{"formula": "Pd4Zn2GaSn", "sg": "P4/mmm", "case": "neutral vacancy on the Pd sublattice, 32-atom cell, μ_i = μ_i(pure element)", "xc": "r2SCAN+SOC", "defect formation enthalpy ΔH_f [eV]": 0.99}
{"formula": "Na4CdHgSn2Se8", "sg": "P-42m", "xc": "GGA-PBEsol", "V/N [Å³/atom]": 24.7}
{"formula": "RhPt2Zn", "sg": "Cmmm", "case": "neutral Zn vacancy, 32-atom cell, from the pure elements", "xc": "HSE", "remark": "doubtful: it includes the strain energy of another functional's geometry", "defect formation enthalpy ΔH_f [eV]": 2.12}
{"formula": "NbIrNi4", "sg": "F-43m", "case": "neutral Ir antisite on the Nb site, 24-atom cell, μ_i = μ_i(pure element)", "xc": "GGA-PBEsol", "defect formation enthalpy ΔH_f [eV]": 2.61}